First-principles data

[r2SCAN + Boltzmann transport with electron-phonon scattering] cubic zirconium monophosphide (remark: this method missed its lab check on Hall coefficients for a constant mean free path): ordinary weak-field Hall coefficient at 295 K (negative if electron-like) = -3.45 ×10⁻¹⁰ m³/C, phonon-limited Hall mobility at 295 K = 12 cm²/(V s)
[TASK] interstitial H near the interface of nitrided SiO2 on 4H-SiC(11-20), 5.3 Å into the 4H-SiC from interface 2, bonded to 1 C + 1 Si at charge +1, bonded to 4 Si at charge -1 (remark: one site in one model; its depth differs with its charge; the same calculation in HSE06 missed its lab check): effective correlation energy U (charge 0) = -1.50 eV
[ωB97M-V/C-PCM//B3LYP-D4] H₂O₂-mediated Ge–O bond scission in the GeO₂ model cluster Ge(OH)₃-OGe(OH)₃ in water without cleavage of the etchant's O–O bond, 1 M etchant, 3 more waters treated explicitly, associative channel (remark: this method missed its lab check; in ωB97M-V/SMD it lies below a neighboring minimum, so is no barrier from that side): Gibbs energy of the first transition state relative to the separated reactants (Ge-O forms and H transfer, 25 °C) = 38.8 kJ/mol, Gibbs energy of the second transition state relative to the separated reactants (H transfer, 25 °C) = 43.9 kJ/mol
[HISS] interstitial H in loosely packed, low-density amorphous InGaZnO₄ (5.24 g/cm³), averaged over sites (remark: a learned potential made the glass; not checked against measurements; in r2SCAN it would probably ionise first at some sites): lowest single-hop barrier (charge -1, H moves among the metals) = 0.78 eV
[a mean-field microkinetic model on rev-vdW-DF2 (worse than guessing on published processes)] Ta(CH₃)₃Cl₂/AlH₃(N(CH₃)₃) thermal ALD process for Al₃Ta on Al-terminated Al₃Ta(110), doses: 10 Pa for 2 s then 100 Pa for 10 s, with 5 s purges (remark: this model missed its lab check; growth from the precursor alone may be false; the model has no sink for the precursor's carbon, so any that stays limits growth; some by-products' volatility is assumed; saturation is unsure, as dense layers rebuild the surface; the cycles deposit an excess of the co-reactant's metal, off the film's composition; the amount may depend on the film's assumed reach; the co-reactant alone keeps depositing its own metal): net Al growth per cycle (400 °C) = 1.2e+06 atoms/nm², net Ta growth per cycle (400 °C) = 7.2 atoms/nm²
[ωB97M-V/SMD//B3LYP-D4] first intermediate in the aqueous cleavage of the Si-N bond of Si(NH2)3-NHSiH3 (a cluster model of silicon nitride) by HO2⁻ (keeping its O-O bond), 3 further explicit waters, etchant at 1 mol/L, associative path; at this point: adduct: Si-N Wiberg bond order (bond to the leaving group) = 0.73, intrinsic atomic orbital charge on the central Si = 1.68 e, intrinsic atomic orbital charge on the leaving N = -1.17 e, Si-O Wiberg bond order (new bond) = 0.40
[r2SCAN-D4/SMD//B3LYP-D4 with no outer waters] ligand substitution in aqueous medium according to [Cu(H₂O)₄]⁺ + C₆H₄NO₂⁻ → [Cu(C₆H₄NO₂)(H₂O)] + 3 H₂O, ligand, in any protonation state: picolinate (remark: the same calculation in ωB97M-V/SMD missed its lab check; the method's mean absolute error on like measurements is 8.8 log units; a structure keeps a stray imaginary mode): log10 of the binding constant at 25 °C = 13.9
[a mean-field microkinetic model on r2SCAN+rVV10//rev-vdW-DF2 (worse than guessing on published processes)] Ir thermal ALD process IrH(CO)₄/O₂/H₂ on Ir(111), doses: 10 Pa for 2 s then 100 Pa for 10 s then 100 Pa for 10 s, with 5 s purges (remark: this model missed its lab check; the model has no sink for the precursor's carbon, so any that stays limits growth; unlimited, CVD-like growth from an endless supply of gas): net Ir growth per cycle (200 °C) = 310 atoms/nm², net Ir growth per cycle (300 °C) = 34000 atoms/nm², net Ir growth per cycle (400 °C) = 120000 atoms/nm²